[DFT-r2SCAN] Sc3Al5O12 (Ia-3d), H interstitial (H_i): binding energy of one added H atom = -2.57 eV, volume that one added H atom takes up = 5.4 Å³, change of the cell's net moment with one H atom added = 0.45 μB
[G0W0 with the Bethe-Salpeter equation (from r²SCAN)] perovskite LaRhO3: calculated optical gap by G0W0 and the Bethe-Salpeter equation = 1.48 eV, energy of the lowest direct exciton by G0W0 and the Bethe-Salpeter equation = 1.48 eV, calculated binding energy of the exciton that the optical gap counts = 0.16 eV [observed: band gap 1.6 eV (perovskite, approximate value)]
[DFT-r2SCAN] Zr2Nb3Si4 (P21/c): bulk modulus = 178 GPa
[DFT-r2SCAN] LaSc4GeN3 (Cmcm) (remark: the magnetic order is undecided): net moment = 0.14 μB per atom
[r²SCAN+rVV10] MgBeSi2N4 (Pc): net moment = 0.00 μB per atom
[DFT-r2SCAN] BiPO4 (I41/amd): calculated band gap = 5.08 eV [observed: BiPO4 (phase not stated): band gap 4.2 eV (approximate value)]
[DFT-r2SCAN] Cu2V6O15 (P-1): density = 4.20 g/cm³, energy above competing phases = -7 meV/atom, cohesive energy = 5.70 eV/atom, states at Fermi level = 0.16 per eV per atom
[DFT-r2SCAN] SrAgGa6 (102) surface (P4/mmm): surface energy = 0.84 J/m²
[DFT-r2SCAN] Ba2Gd2Co6B6Br (Amm2): volume = 15.2 Å³ per atom
[r²SCAN+U] Cu3TiNb3O11 (R-3c): volume = 11.4 Å³ per atom
[the study of a defect in HSE06 (on r²SCAN+rVV10's structures)] natisite-type Li2TiGeO5, F atom occupying an O lattice site (F_O): dopant donor level below the conduction-band bottom, by HSE06 = 1.56 eV, defect's deepest level by HSE06, from the nearer band edge = 1.56 eV
[DFT-r2SCAN] Sn(SO4)F2 (P21/c): net moment = 0.00 μB per atom
[DFT-r2SCAN] LiScHf2S6 (P-31m): shear modulus = 24 GPa, Young's modulus = 58 GPa
[DFT-r2SCAN] LaY2B6 (R-3m), (11-23) surface: surface energy = 1.38 J/m²
[DFT-r2SCAN] Cr2GeO5 (31-4) surface (C2/c): surface energy = 1.49 J/m²
[DFT-HSE06] TlSc3O5 (Pnma): net moment = 0.00 μB per atom
[DFT-r2SCAN] Co2Ge (Pnma): bulk modulus = 201 GPa
[DFT-r2SCAN] Ba2Sr4C9 (C2/m): shear modulus = 21 GPa, Young's modulus = 57 GPa
[r²SCAN+U+rVV10] VSbO5 (P21/c): shear modulus = 80 GPa, Young's modulus = 203 GPa
[DFT-r2SCAN] Zr2MoAl3 (Cmcm): calculated band gap = 0.00 eV
[DFT-r2SCAN] Pd3Sb (Pm-3m): volume = 16.3 Å³ per atom
[DFT-r2SCAN] CsPd2Rh2O8 (Cmcm): energy of formation = -0.88 eV per atom
[DFT-HSE06] CdSiP2 (I-42d): net moment = 0.00 μB per atom
[DFT-r2SCAN] ThAg35 (P-6m2): density = 10.36 g/cm³, energy above competing phases = 45 meV/atom, cohesive energy = 2.92 eV/atom, states at Fermi level = 0.33 per eV per atom
[DFT-r2SCAN] MgBe2H6 (Ibam): calculated band gap = 5.57 eV
[DFT-r2SCAN] Ta2W2As (P4mm): mean surface energy of the equilibrium shape = 0.64 J/m², share of the equilibrium shape on its main form of face = 81 %, flatness of the equilibrium shape = 8.38, elongation of the equilibrium shape = 1, sphericity of the equilibrium shape = 0.48
[DFT-HSE06] LiCaYMg3N4 (Pc): calculated band gap = 3.36 eV
[DFT-r2SCAN] In2Ti8N9 (R-3m): shear modulus = 99 GPa, Young's modulus = 251 GPa
[DFT-r2SCAN] K4SnF3 (I-43m): density = 2.89 g/cm³, energy above competing phases = 83 meV/atom, cohesive energy = 3.37 eV/atom
[DFT-r2SCAN] ZnPSe2S (101) surface (P-1): surface energy = 0.11 J/m²
[r²SCAN+D4] TaTe2 (C2/m): volume = 26.9 Å³ per atom
[DFT-r2SCAN] BaIrIn4 (Pmma): energy of formation = -0.48 eV per atom